DFT results

SnPt₃S₄Se₄ [P-3m1], Te-on-S substitution (TeS) (site 1 of 2), 1 of 16 replaced by r2SCAN+D3(BJ) => lattice constant a 3.671 Å, lattice constant c 21.83 Å, mean distance from the doped site to its 3 nearest neighbours 2.631 Å, change in volume per atom 1.670 %
Ca₂CuZn₄Ge₃ [P-4m2] by r2SCAN meta-GGA => density of states within about 0.4 eV of the Fermi level 0.250 states/eV per atom
FePd5, (010) film, about 11 Å thick, with Ni for the outermost Pd by HSE03 => computed band gap 0.00 eV
MgPtPdAg [Pmmm], neutral Pd-on-Mg antisite (PdMg), 32-site supercell by r2SCAN meta-GGA => density of states within about 0.4 eV of the Fermi level 0.424 states/eV per atom
Mg9La17Y [I4mm] by WC => density of states within about 0.4 eV of the Fermi level 1.236 states/eV per atom
MnCoO₄ [C2/m], two-dimensional crystal, layer count 3 by rVV10 (remark: doubtful) => magnetic moment 0.33 μB/atom
TaW2CrN4 [P1], neutral W vacancy (site 1 of 2), 32-atom cell by DFT (PBEsol) => mean outward shift of the defect site's first shell of neighbours 0.097 Å, largest shift of a host atom 0.295 Å
RuSbAs [P21/c], (010) surface, 9.6 Å film by MACE-MPA-0 (machine-learned potential) => surface energy 1.05 J/m2
orthorhombic yttrium nickelate by r2SCAN meta-GGA => density of states within about 0.4 eV of the Fermi level 0.127 states/eV per atom, spin polarisation near the Fermi level 98.81 %, largest spin moment on one atom 0.966 μB [observed: YNiO3 (monoclinic perovskite, P21/c): ordered moment = 1.4 μB (for Ni, Ni2+ site of charge-disproportionated structure)]
BaPb₄Te₄S [Immm] by MS1 (remark: doubtful) => hole mass (harmonic mean over directions) 0.230 m_e
NaMg₂InSe₄ [Ama2] by r2SCAN meta-GGA => onset of strong absorption (10 per μm) 3.158 eV, reflectance at 589 nm 17.15 %, refractive index at 589 nm 2.408, extinction coefficient at 589 nm 0.102, refractive index at 193 nm 2.234, extinction coefficient at 193 nm 1.619
tistarite (dititanium trioxide) by r2SCAN meta-GGA => lattice constant a 5.095 Å, lattice constant c 13.77 Å [observed: a = 5.15 Å (rhombohedral)]